Calculated properties

cesium plutonium oxide (Cs4PuO5) (#79); HSE06; computed band gap 3.11 eV